First-principles data

We ran PBE0-D3(BJ) on r2SCAN+rVV10 geometries on the reaction Si-O + H2S → Si-SH + H-O of one molecule with one Si-O bond in low-k organosilicate glass (SiCOH) with a 2:3 CH3:Si ratio (Si<sub>27</sub>C<sub>18</sub>O<sub>45</sub>H<sub>54</sub> supercell) (one bond chosen as representative, 1.62 Å long, coordination 3 O + 1 C at the attacked Si and 2 Si at the leaving O, angle at that O 150°) (remark: the glass is a bond-switching model) and found that its calculated band gap at Γ of the host cell before the molecule is added is 7.91 eV, its calculated cell bandgap at the Γ point with the molecule adjacent, prior to reaction is 6.75 eV, its calculated E<sub>g</sub>(Γ) at the transition state is 6.46 eV and its calculated supercell band gap at Γ in the product state is 7.11 eV.

When the transition state for conversion of ScCl<sub>3</sub> and N<sub>2</sub>H<sub>4</sub> into Sc(NH<sub>2</sub>NH)Cl<sub>2</sub> and HCl by homogeneous vapor-phase protonolysis (reaction path with spin multiplicity 1) is calculated with ωB97X-D3(BJ), the absolute frequency of the imaginary mode is 77 cm-1 and the sum of Hirshfeld atomic charges Σq over the fragment from reactant 1 is -0.10 e.

We ran r2SCAN+rVV10//rev-vdW-DF2 on NH<sub>2</sub> on EtCp-precovered Ru(0001) (1.9 EtCp/nm²) (slab area 1.59 × 10⁻¹⁴ cm² per cell) (remark: the same calculation in rev-vdW-DF2 missed its lab check on clean surfaces; the clean surface's cell may differ in width) and found that its change in adsorbate binding energy from the clean surface (positive = weakened, negative = strengthened) is 0.24 eV.

When polar orthorhombic ZrO<sub>2</sub> containing Ce on 6.25% of the cation sites in a planar arrangement, adjacent cation planes normal to the b axis being filled in turn (σ = 0, Zr<sub>30</sub>Ce<sub>2</sub>O<sub>64</sub> supercell) is calculated with GGA-PBEsol, the mean static relative permittivity at constant strain is 27.9, the static k value along the long a-axis at fixed strain is 23.7, the ε<sub>b</sub> at fixed strain (static) is 30.0 and the clamped static relative permittivity along the polar axis c is 29.9.

When the gas-phase dissociative ionization e⁻ + GeH2(NMe2) → GeH(NMe2) + H⁺ + 2 e⁻ is calculated with PBE0-D3(BJ)//ωB97X-D3(BJ) (remark: not checked against measurements), the 0 K thermochemical threshold energy is 15.35 eV.

We ran rev-vdW-DF2 on adsorbed layer of P atoms on Rh(111) (slab area 1.01 × 10⁻¹⁴ cm² per cell) and found that its work function at a coverage of 13.9 per nm² is 5.08 eV, its average net Bader charge on each adsorbate at 13.9 nm^-2 is 0.10 e, its work function at a coverage of 15.9 per nm² is 4.85 eV and its average net Bader charge on each adsorbate at 15.9 nm^-2 is 0.07 e.

When the reaction Hf(NMe2)4 → HfC8H24N4(H)* (in which the surface's O-H bond parts, with what it took from the surface in brackets; Hf(NMe2)4 = tetrakis(dimethylamido)hafnium) at a full inhibitor layer of ethanethiol (bound by EtSH + OH* → C2H5S* + H2O; 3.3 per nm²) on amorphous HfO<sub>2</sub> with 6.7 OH/nm² (1.19 nm² of surface per supercell) is calculated with ωB97M-V//r2SCAN+rVV10 (remark: not checked against measurements; one patch of a glass that a learned potential made), the reaction energy to the adsorbed products, relative to the separated reactants is -1.63 eV.

We ran r2SCAN+rVV10 on Sn-alloyed polar Pca2₁ ZrO<sub>2</sub> with Sn on 18.8% of cation sites (0 GPa, one Zr<sub>26</sub>Sn<sub>6</sub>O<sub>64</sub> quasirandom supercell, lowest of the unconstrained ferroelectric switching paths found, 32 formula units) and found that its transition-state cell volume normalized per cation site is 34.24 Å³ and its calculated band gap (at the transition state) is 4.33 eV.

When an In atom (bonded to 6 O; 3.77 Å from the defect) (the higher in coupling of 2 such) at an O vacancy (charge +2; the missing O was bonded to 2 In, 1 Ga and 1 Zn; nearest metals Ga at 2.3 Å, In at 2.3 Å, In at 2.5 Å, Zn at 2.7 Å and In at 3.6 Å) in amorphous mixed oxide of indium, gallium and zinc in the atomic proportions 4:1:1 is calculated with r²SCAN (remark: such values missed their lab check, which had only other elements; a learned potential made the glass; includes a lasting rearrangement of the glass), the indium-115 quadrupolar coupling C_Q is 282 MHz and the asymmetry η<sub>Q</sub> of the quadrupole coupling tensor is 0.88.

We ran r2SCAN+rVV10 on AlMe2Cl adsorbed on bare θ-TaN(0001), ending in Ta (molecular adsorption, coverage 1.12 nm⁻²) (remark: the surface is metastable, as it has a lower form; at best metastable, as a reacted form is lower in r2SCAN+rVV10) and found that its shortest Al(adsorbate)-Ta(surface) bond length is 2.73 angstrom, its shortest C(adsorbate)-Ta(surface) bond length is 2.68 angstrom, its shortest Cl(adsorbate)-Ta(surface) bond length is 2.60 angstrom, its shortest H(adsorbate)-Ta(surface) bond length is 2.21 angstrom, its largest Al-Cl bond length change, adsorbed minus free molecule is 0.137 angstrom and its largest Al-C bond length change, adsorbed minus free molecule is 0.049 angstrom.

When an O atom (bonded to 3 In and 1 Zn at 2.02 to 2.30 Å) in low-density amorphous structure of InGaZnO<sub>4</sub> at 5.53 grams per cubic centimetre (undefected host, quenched structure no. 7) is calculated with HSE06 on r2SCAN geometries (remark: such values missed their lab check; a learned potential made the glass), the ¹⁷O quadrupole coupling constant (C_Q) is 2.20 MHz.

We ran PBE0-D3(BJ)//ωB97X-D3(BJ) on the gas-phase dissociation ZnCl2(OMe2) → ZnCl2 + Me2O (remark: not checked against measurements) and found that its bond dissociation energy at 0 K is 0.69 eV.

We ran r²SCAN on a freestanding 1.09 nm (110) film of Ir (iridium) (space group Fm-3m) (8 atomic planes, ordered array of 9.5 O adatoms per nm² on the upper surface, at 300 K, current flow in the [1-10] direction, resolved by projecting onto atom-centered spheres) and found that its relative contribution of atomic layer 6 from the top to the ballistic conductance is 8.8 %, its relative contribution of atomic layer 7 from the top to the ballistic conductance is 12.8 % and its relative contribution of atomic layer 8 from the top to the ballistic conductance is 16.6 %.

We ran a collision-limit estimate on PBE0-D3(BJ) on the gas-phase reaction As(OtBu)3 → As(OtBu)2 + OtBu (remark: not checked against measurements) and found that its log10 of an upper bound on the high-pressure rate constant in s⁻¹ at 200 °C is -13.0, its log10 of an upper bound on the high-pressure rate constant in s⁻¹ at 300 °C is -7.1 and its log10 of an upper bound on the high-pressure rate constant in s⁻¹ at 400 °C is -3.0.

We ran r²SCAN on an O atom (neighbours Ga at 1.84 Å (which has 3 O), Ga at 1.93 Å (5 O), Zn at 2.10 Å (4 O), Zn at 2.17 Å (4 O); 2.33 Å from the defect) at an O vacancy (charge +1; the missing O was bonded to 1 Ga and 3 Zn; nearest metals Ga at 1.7 Å, Zn at 1.9 Å, Zn at 2.5 Å, Zn at 2.7 Å and Ga at 3.2 Å) in amorphous Ga-Zn oxide (Ga:Zn = 1:5) (remark: a learned potential made the glass; this form is never the stable one in HSE06) and found that its s contribution to the local spin moment in the PAW sphere is 0.007 electrons and its p contribution to the atom's net spin in its projector augmented-wave (PAW) sphere is 0.067 electrons.

We ran DFT-LDA on polar Pca2₁ HfO<sub>2</sub> containing Sr on 3.12% of cation sites together with compensating O-site vacancies on 1.56% of O sites ((111) growth plane, +2% biaxial strain, disorder represented by a single quasi-random Hf<sub>31</sub>SrO<sub>63</sub> supercell) (remark: not checked against measurements) and found that its mean static relative permittivity at constant strain is 23.2, its out-of-plane static relative permittivity of the film, strain-clamped is 22.1, its ε<sub>∞</sub> (mean) is 5.09, its static k value along the long a-axis at fixed strain is 20.6, its ε<sub>b</sub> at fixed strain (static) is 25.1 and its clamped static relative permittivity along the polar axis c is 24.1.

When As2 Ni2 Sr1 (space group I4/mmm) (geometry optimized at the r²SCAN level) is calculated with r2SCAN+SOC, the specific Sharvin conductance, (001) plane is 0.410 ×10¹⁵ S/m², the specific Sharvin conductance, (100) plane is 0.715 ×10¹⁵ S/m², the specific Sharvin conductance, (110) plane is 0.704 ×10¹⁵ S/m², the specific Sharvin conductance, (101) plane is 0.688 ×10¹⁵ S/m² and the specific Sharvin conductance, (111) plane is 0.691 ×10¹⁵ S/m².

When the Ru(0001)/w-GaN(0001)/Ru(0001) junction in short circuit (8 cation planes thick, hcp Ru strained to fit the film, abrupt single-domain model) is calculated with r2SCAN+rVV10 (remark: not checked against measurements), the P<sub>z</sub>(mid-film structure) − P<sub>z</sub>(layered hexagonal) at zero field is 135.3 μC/cm2, the electric displacement D at the film center is 136.9 μC/cm2, the out-of-plane strain at the film center relative to bulk with the same in-plane lattice parameters is 0.0 % and the bulk value of the average out-of-plane cation–anion polar shift is 0.64 angstrom.

When the gas-phase dissociative electron attachment e⁻ + SnH2(OH2) → SnH(OH2)⁻ (as loosely held pieces) + H is calculated with r2SCAN-D4//ωB97X-D3(BJ) (remark: not checked against measurements), the 0 K thermochemical threshold energy is 1.37 eV.

When the reaction AlH3(N(CH3)3)* → AlH3* + N(CH3)3* on Al-terminated θ-CuAl2(001) precovered with 15.7 Al per nm² (slab area 1.46 × 10⁻¹⁴ cm² per cell) is calculated with harmonic transition-state theory on rev-vdW-DF2 (remark: this method missed its lab check on clean surfaces' barriers; the barrier may be too high, as the path starts above the reactants' lowest state; only an estimate, as no saddle converged; may be too fast, as any rise to the separated fragments isn't counted), the log10(k<sub>f</sub>/s⁻¹) at 200 °C is 5.2, the log10(k<sub>f</sub>/s⁻¹) at 300 °C is 6.5, the log10(k<sub>f</sub>/s⁻¹) at 400 °C is 7.5 and the log10 of the reactive sticking probability at 300 °C is -1.2.

We ran rev-vdW-DF2 on a single Ge-for-Pt substitution 4.0 Å under the terminating Si plane of PtSi(011) (axes chosen so that b < a < c) (remark: this method missed its lab check on pure metals) and found that its E<sub>sub</sub> (Ge replacing Pt, solid Ge and Pt as references) is 3.08 eV.

When P2 Ru2 Y1 (space group I4/mmm) (geometry optimized at the r²SCAN level) is calculated with HSE06 + Boltzmann transport with a constant mean free path (remark: the same calculation in r2SCAN missed its lab check), the apparent carrier density 1/(e·abs(⟨R<sub>H</sub>⟩)) at 295 K is 2.04 ×10²² cm⁻³ and the Hall mobility at 295 K normalized to a 1 nm mean free path is 1.79 cm²/Vs.

We ran PBE0-D3(BJ)//ωB97X-D3(BJ) on the gas-phase dissociative ionization e⁻ + ZnMe(OPh) → ZnMe + OPh⁺ + 2 e⁻ (remark: not checked against measurements) and found that its 0 K thermochemical threshold energy is 11.74 eV.

We ran scalar-relativistic r2SCAN on an isolated system of one neutral cesium atom and one neutral iridium atom (lowest electronic state found, positive when Ir carries the partial positive charge) and found that its dipole at 1.5 Å internuclear separation is 0.09 D, its dipole at 1.6 Å internuclear separation is -0.20 D, its dipole at 1.8 Å internuclear separation is -1.20 D, its dipole at 2 Å internuclear separation is -2.48 D, its dipole at 2.2 Å internuclear separation is -5.75 D and its dipole at 2.4 Å internuclear separation is -6.65 D.

We ran HSE06 on r2SCAN+rVV10 geometries on an M-phase (P21/c) ZrO<sub>2</sub> (001) film with 6 layers of metal ions and vacuum on both sides (O → 2 Cl substitution, 1 per 27 Å² on each side) (remark: not checked against measurements; the k-mesh can miss a band edge) and found that its E<sub>vac</sub> − E<sub>VBM</sub> averaged over both surfaces is 9.00 eV, its electron affinity averaged over both surfaces is 4.00 eV and its calculated band gap (counting any surface states) is 5.00 eV.

We ran r2SCAN+rVV10 on TiO<sub>2</sub> in the rutile structure ((100) film at +0.5% biaxial strain, space group Pnnm, the ideal rutile cell's axes) (remark: not checked against measurements; undoped rutile TiO2 comes out much too soft) and found that its P<sub>ionic</sub> from formal oxidation states is 0.0 μC/cm2.

We ran r2SCAN+rVV10 on SF<sub>6</sub> on a-Si<sub>3</sub>N<sub>4</sub> with 4.3 NH<sub>2</sub> and 4.3 NH per nm² (molecular adsorption, coverage 0.86 nm⁻²) (remark: one small patch, and a learned potential made the glass; the surface is metastable, as it has a lower form) and found that its total Bader charge summed over the adsorbate atoms, net of nuclear charge is -0.03 e and its change in vacuum level on adsorption is 0.05 eV.

We ran r²SCAN on (01-12) cleavage of Bi (bismuth) (space group R-3m) (A7-type, interlayer spacing of 3.07 Å at the cleavage plane) and found that its number of broken bonds per unit area is 9.0 per nm² and its longitudinal elastic constant normal to the plane is 63 GPa.

When interstitial hydrogen in amorphous indium gallium zinc oxide (In:Ga:Zn = 2:1:1) (averaged across sites) is calculated with DD-PBE0 (remark: a learned potential made the glass; not checked against measurements), the charge transition level ε(+1/-1) below the CBM with the -1 state restricted to the hydride is -0.66 eV.

When a Co-on-W substitution (Co<sub>W</sub>) in W<sub>2</sub>C (ditungsten carbide) (space group P-31m) (chemical potentials bounded by the elemental phases or spontaneous vacancy formation, competing compounds not considered) is calculated with RPBE on r2SCAN geometries (remark: not checked against measurements), the defect formation energy of dissolved Co, W-rich chemical potentials, bulk Co reference is 0.64 eV and the defect formation energy of dissolved Co, C-rich chemical potentials, bulk Co reference is 0.59 eV.

When wurtzite-structure Zn<sub>0.67</sub>Mg<sub>0.33</sub>O with 12.5% cation-site occupancy by aluminum and 6.25% charge-compensating metal-site vacancies (0 GPa, Zn<sub>23</sub>Mg<sub>16</sub>Al<sub>6</sub>O<sub>48</sub> quasirandom supercell, single configuration) is calculated with r²SCAN (remark: not checked against measurements), the static k value perpendicular to the c-axis at fixed strain is 7.09 and the κ<sub>33</sub> (static, fixed strain) is 8.70.

We ran ωB97M-V//ωB97X-D3(BJ) on gaseous NiCl2(OMe2)⁺ (cation of: dichloro(dimethyl ether)nickel) (remark: a ground state's spin is unsure; spin-contaminated) and found that its ground-state 2S + 1 value is 2.